Compound, Symmetry, Method, Result
B1 N1 Os1 Th1, P4/nmm, r2SCAN, "α_V/3 at 300 K (r2SCAN, full QHA) 6.4 ppm/°C; magnitude of negative relative to positive mode contributions to the thermal expansion coefficient at 300 K (r2SCAN) 0.0 %"
Cd1 In1 Li1 S2, P3m1, PBEsol, mass per unit volume 4.34 g/cm³
LaRuP, I41md, r2SCAN, atomic volume 20.6 Å3/atom
LiPt2In4, P4/mmm, r2SCAN, magnetic moment 0.00 μB/atom